Calculated properties

With r2SCAN+U, we obtain for Pr2CoTiO6 [P21/c] a second-order elastic constant C44 of 101 GPa, a second-order elastic constant C55 of 84.1 GPa, a second-order elastic constant C66 of 67.9 GPa, a second-order elastic constant C15 of 0.8 GPa, a second-order elastic constant C25 of -7.6 GPa and a second-order elastic constant C35 of 7.1 GPa.

Calculations on LaSi3Ti [No. 194] with DFT-r2SCAN yield a R(450 nm) of 54 %, a R(550 nm) of 45 %, a R(633 nm) of 46 % and a R(650 nm) of 47 %.